Simulation summary

- (110) stannite Cu2CdSnTe4 surface: r2SCAN+rVV10 (remark: may be polar) surface energy 0.50 J/m2
- Sc3RhO6 (space group R-3): r2SCAN+rVV10 magnetic moment 0.00 μB/atom